First-principles data

When the NbAs2 (40-1) surface [C2/m] is calculated with r²SCAN, the surface formation energy is 1.36 J/m².
When the AgAu7Al2 (110) surface [I4/mmm] is calculated with r²SCAN (remark: perhaps lowered by a distortion), the surface formation energy is 0.88 J/m².
When the inverse spinel NiFe2O4 (110) surface [Imma] is calculated with r2SCAN+U, the surface formation energy is 1.52 J/m².
When the HgBiAs (01-11) surface [P3m1] is calculated with r2SCAN+rVV10, the surface formation energy is 0.46 J/m².
We ran r2SCAN+rVV10 on the RbTlGeS3 (010) surface [C2/m] and found that its surface formation energy is 0.21 J/m².
When the V7W2Mo2 (11-2) surface [C2/m] is calculated with r²SCAN, the surface formation energy is 3.11 J/m².
When the HfMnFe4 (331) surface [F-43m] is calculated with r²SCAN, the surface formation energy is 2.45 J/m².
We ran r²SCAN on the Ti3MoGa2 (10-10) surface [P-3m1] and found that its surface formation energy is 2.33 J/m².